crystal	space group	case	method	calculated minimum vertical band gap [eV]	experimental value
zinc-blende tin monocarbide	F-43m	-	GW (G₀W₀@PBE)	1.027	-
zinc tantalate	C2/m	at a pressure of 20 GPa	PBEsol	3.256	ZnTa2O6 (Pbcn) at ambient pressure: band gap 4.36 eV
Sc₃AlN₄	Pm	(010) biaxial strain, ε = -3%	HSE06	2.619	-
NaLaSn₂O₆	Fm-3m	-	PBE	1.299	-